Calculated properties

crystal; space group; case; method; remark; Li 1s XPS chemical shift vs. Li on the Ga site (q = -2) [eV]; Li 1s BE shift due to initial-state effects, relative to the Li-on-Ga defect at q = -2 [eV]; core-hole screening contribution to the Li 1s binding-energy shift with respect to substitutional Li_Ga with charge -2 [eV]
monoclinic Ga2O3; -; zirconium-lithium pair (Zr_Ga–Li_Ga), charge -1, on the Ga site with 6 O at 1.94 to 2.07 Å, atom: Li with 6 O at 1.95 to 2.36 Å, part of the defect; r2SCAN ΔSCF; such values missed their lab check, which had only other elements; 0.58; 0.60; -0.02
wurtzite GaN; P63mc; tin-lithium pair (Sn_Ga–Li_Ga), charge -1, atom: Li with 4 N at 2.00 to 2.05 Å, part of the defect; r2SCAN ΔSCF; such values missed their lab check, which had only other elements; 0.42; 0.42; 0.00